DFT results

At the r2SCAN level, a Zn atom (bonded to 4 O; 2.77 Å from the defect) at interstitial H (charge -1; as H on metal; nearest metals In at 1.8 Å, Ga at 2.7 Å, Zn at 2.8 Å, Ga at 3.1 Å and In at 3.3 Å) in underdense amorphous InGaZnO<sub>4</sub> of density 4.75 g/cm³ (remark: such values missed their lab check; a learned potential made the glass; usually not the lowest form at this charge) shows a ⁶⁷Zn NMR quadrupolar coupling parameter C_Q of 36.4 MHz and an asymmetry parameter η of the electric field gradient tensor of 0.74.